{"formula": "As-for-Ga substitution near the interface of Al2O3 with As-terminated In0.5Ga0.5As(001)", "case": "depth 5.5 Å in the In0.5Ga0.5As, upper As-terminated (001) face against Al2O3, interface 1", "xc": "HISS", "remark": "one site in one model; shallow levels aren't counted", "stable charge with the Fermi level at the VBM of In0.5Ga0.5As [e]": 2, "stable charge with the Fermi level at the CBM of In0.5Ga0.5As [e]": 0.00}